Computed values

formula, symmetry, case, theory, remark, result
beta-TaNO, -, "tantalum-site chromium, 1 in 8", DFT (PBEsol), -, ΔE_sub 4.55 eV
NbP, P21/m, -, DFT (PBEsol), -, electronic DOS in a window of about ±0.4 eV centered on the Fermi energy 0.524 states/eV per atom
SnGeSi6, Pmm2, "neutral tin vacancy defect, 32-atom cell", LAK, doubtful, net spin magnetisation per cell 0.074 μ_B
GaLaCaSi, Amm2, "neutral native silicon interstitial, 28-atom cell, from the pure elements", PET-OMat-S (machine-learned potential), -, ΔEf 1.03 eV